DFT results

r²SCAN+rVV10 run on WO3 in the amorphous state, reaction W-O + NH3 → W-NH2 + H-O of one molecule with one W-O bond, product state for one 1.94 Å W–O bond chosen for a low-energy transition state, attacked W bonded to 5 O, leaving O bonded to 2 W with a bond angle of 105° (remark: a learned potential made the glass; other bonds change too; its cells are open ones, with large voids) finished: attacked-W Bader charge = 2.98 e, Bader charge on the leaving O atom = -1.13 e, Bader charge on the N atom of the molecule = -1.34 e, Bader charge q(H) of the transferred atom = 0.66 e